At the PW91 level, the O4 Ru1 Ti1 (110) surface (I41md) (6.9 Å film) (remark: doubtful: it includes the strain energy of another functional's geometry) shows a specific surface energy of 1.26 J/m2.
At the PBE level, the C2 Si1 Ti1 (10-10) surface (P63mc) (13.8 Å film) shows a specific surface energy of 1.70 J/m2.
According to LDA, the (100) surface of AgCu2Sn (P21/m) (10.0 Å film) (remark: doubtful: it includes the strain energy of another functional's geometry) has a specific surface energy of 1.00 J/m2.
According to PW91, the palladium (111) surface (11.4 Å film) (remark: doubtful: it includes the strain energy of another functional's geometry) has a specific surface energy of 1.31 J/m2. Experiment gives Pd (fcc, Fm-3m) a mean surface energy of 2.1 J/m².